DFT results

Q: What does r2SCAN give for a vacancy–Be defect pair (V_As–Be_Ga) in zinc-blende gallium(III) arsenide (F-43m, #216) (spin state with total moment 1 μB for defect charge -1 and 0 μB for defect charge -2) (remark: one charge is never the lowest (negative U); the pair isn't bound at some charges; one vibration describes it poorly; such values missed their lab check)?
A: The Huang-Rhys parameter for charge state -1, from the relaxed geometry of charge state -2 is 41, the effective phonon energy ħΩ in charge state -1, along the -1/-2 configuration coordinate is 8 meV, the Huang-Rhys parameter for charge state -2, from the relaxed geometry of charge state -1 is 35, the effective phonon energy ħΩ in charge state -2, along the -1/-2 configuration coordinate is 13 meV and the PL FWHM (0 K, hole capture, initial charge -2) is 0.11 eV.

Task: estimate the r2SCAN result for a Sb–Bi defect pair (Sb_Si–Bi_Si) in c-silicon (spin state with total moment 1 μB for defect charge +1 and 0 μB for defect charge 0) (remark: it has rearranged away from the named sites; the pair isn't bound at some charges; one vibration describes it poorly; such values missed their lab check).
Answer: Huang-Rhys parameter for charge state +1, from the relaxed geometry of charge state 0 45, effective phonon energy ħΩ in charge state +1, along the +1/0 configuration coordinate 8 meV, effective phonon energy ħΩ in charge state 0, along the +1/0 configuration coordinate 7 meV and PL FWHM (0 K, hole capture, initial charge 0) 0.10 eV

Task: estimate the r2SCAN result for Mg on Al's site next to interstitial H in wurtzite AlN (P63mc) (net spin 0 μB at charge 0 and 1 μB at charge -1, in a metastable form at charge -1) (remark: one charge is never the lowest (negative U); one vibration describes it poorly; from an extrapolated curve; such values missed their lab check).
Answer: Huang-Rhys parameter for charge state -1, from the relaxed geometry of charge state 0 29

Q: What does DD-r2SCAN give for interstitial O in HfO2 (Pca21) (net spin 0 μB at charge +2 and 1 μB at charge +1, in a metastable form at charge +2) (remark: a lower electronic state was found; one charge is never the lowest (negative U); one vibration describes it poorly; such values missed their lab check)?
A: The Huang-Rhys parameter for charge state +2, from the relaxed geometry of charge state +1 is 27, the effective phonon energy ħΩ in charge state +2, along the +2/+1 configuration coordinate is 52 meV, the Huang-Rhys parameter for charge state +1, from the relaxed geometry of charge state +2 is 170, the effective phonon energy ħΩ in charge state +1, along the +2/+1 configuration coordinate is 26 meV and the photoluminescence linewidth at 0 K for recombination of a conduction-band electron with the defect in charge state +2 is 1.04 eV.

Q: What does DD-r2SCAN give for Sc on Si's site next to a vacancy of Si in 4H-SiC (P63mc) (on the quasi-cubic site of Si and the quasi-cubic site of Si, net spin 2 μB at charge -1 and 3 μB at charge -2, in a metastable form at charge -2) (remark: the same atoms are lower as another defect; the spin is unsure; a lower electronic state was found; the pair isn't bound at some charges; one vibration describes it poorly; such values missed their lab check)?
A: The Huang-Rhys parameter for charge state -1, from the relaxed geometry of charge state -2 is 6.7, the effective phonon energy ħΩ in charge state -1, along the -1/-2 configuration coordinate is 31 meV, the Huang-Rhys parameter for charge state -2, from the relaxed geometry of charge state -1 is 49 and the effective phonon energy ħΩ in charge state -2, along the -1/-2 configuration coordinate is 39 meV.

Task: estimate the DD-r2SCAN result for a Zr–Zr defect pair (Zr_Si–Zr_Si) in alpha-quartz silicon dioxide (P3221, #154) (μ_tot(q = 0) = 0 μB, μ_tot(q = -1) = 1 μB, q = -1 in a metastable atomic configuration) (remark: the same atoms are lower as another defect; the pair isn't bound at some charges; one vibration describes it poorly; such values missed their lab check).
Answer: Huang-Rhys parameter for charge state 0, from the relaxed geometry of charge state -1 85, effective phonon energy ħΩ in charge state 0, along the 0/-1 configuration coordinate 14 meV, Huang-Rhys parameter for charge state -1, from the relaxed geometry of charge state 0 66, effective phonon energy ħΩ in charge state -1, along the 0/-1 configuration coordinate 18 meV and PL FWHM (0 K, hole capture, initial charge -1) 0.54 eV

Q: What does HISS give for As on O's site in monoclinic ZrO2 (P21/c) (on the O site with 3 Zr neighbours at a mean 2.09 Å, net spin 0 μB at charge +7 and 1 μB at charge +6) (remark: it has rearranged away from the named sites; one charge is never the lowest (negative U); an unsure charge correction; one vibration describes it poorly; such values missed their lab check)?
A: The Huang-Rhys parameter for charge state +7, from the relaxed geometry of charge state +6 is 64, the effective phonon energy ħΩ in charge state +7, along the +7/+6 configuration coordinate is 37 meV, the Huang-Rhys parameter for charge state +6, from the relaxed geometry of charge state +7 is 68 and the effective phonon energy ħΩ in charge state +6, along the +7/+6 configuration coordinate is 29 meV.

Task: estimate the HISS result for a vacancy–Mg defect pair (V_Ga–Mg_Ga) in β-gallia (first Ga site 4-coordinate by O, mean 1.84 Å, second Ga site 4-coordinate by O, mean 1.84 Å, spin-only moments 1 μB (charge +1) and 2 μB (charge 0), charge 0 in a higher-lying local minimum) (remark: the same atoms are lower as another defect; one charge is never the lowest (negative U); the pair isn't bound at some charges; one vibration describes it poorly; from an extrapolated curve; such values missed their lab check).
Answer: Huang-Rhys parameter for charge state 0, from the relaxed geometry of charge state +1 150